compound; system; method; remark; shift in bulk-based ionization potential from the bare-slab value (averaged over both surfaces) [eV]
a free-standing (011) film of 6 cation layers cut from polar orthorhombic (Pca21) ZrO2; polar axis c, with 1 × (OH⁻ added on the positive face and H⁺ added on the negative face) per 38 Å² cell; one-shot HSE06 on r²SCAN+rVV10 orbitals and geometries; "not checked against measurements; the bare film is only metastable; sensitive to the arrangement of H"; 0.22
free-standing Hf0.5Zr0.5O2 slab (parent phase: antipolar orthorhombic Pbca, orientation: (100), cation layers: 6); indexed on a 10.0 × 5.2 × 5.1 Å cell, Hf and Zr in alternate planes, with 1 × (O replaced by NH) on each face per 27 Å² cell; HSE06 on r²SCAN+rVV10 geometries; "not checked against measurements; the bare film is only metastable; sensitive to the arrangement of H"; -0.85